tantalum at the Σ5 (210)[001] symmetric tilt grain boundary in bcc molybdenum, one solute atom per 0.89 nm² by DFT (r2SCAN) (remark: not checked against measurements) => segregation energy to the free surface, referenced to a substitutional solute in bulk Mo, most favourable site on either fracture surface (negative favours segregation) -0.02 eV